{"compound": "TaN", "space_group": "P63/mmc", "system": "-1% biaxial strain in the (11-20) plane", "method": "DFT-PBE", "density of states within about 0.2 eV of the Fermi level [states/eV per atom]": 0.168, "mean Fermi velocity [10⁵ m/s]": 4.346, "energy relative to the unstrained cell [meV/atom]": 4.581, "mean in-plane stress, positive in tension [GPa]": -6.959}
{"compound": "NbMoS4", "space_group": "#164", "method": "r²SCAN+rVV10", "remark": "doubtful: the average over energy may be far from the value at the Fermi level itself, and can even change the other way", "density of states within about 0.4 eV of the Fermi level [states/eV per atom]": 0.339}
{"compound": "Au", "space_group": "Fm-3m", "method": "DFT-PBE", "elastic constant C44 [GPa]": 28.15, "experimental value": "C44 41.5 GPa (single crystal)"}
{"compound": "Ag6InAuS4", "space_group": "#148", "method": "PET-OMAD-S (machine-learned potential)", "elastic constant C11 [GPa]": 71.85, "elastic constant C12 [GPa]": 50.46, "elastic constant C13 [GPa]": 59.79, "elastic constant C33 [GPa]": 99.30, "elastic constant C44 [GPa]": -1.46}